Formula	Symmetry	Method	Result
TiVO₃	R3c	DFT-HSE06	computed band-gap energy 1.34 eV
Nb4AlC3	P63/mmc	DFT-r2SCAN	elongation of the equilibrium crystal habit 1.17; flatness of the crystal's equilibrium form 1; Wulff area ratio A_{hkl}/A_total for the dominant form 45 %; average surface energy of the equilibrium crystal shape 2.313 J/m2; formation energy at a particle size of 5 nm -0.409 eV atom⁻¹; sphericity Ψ of the equilibrium particle shape 0.93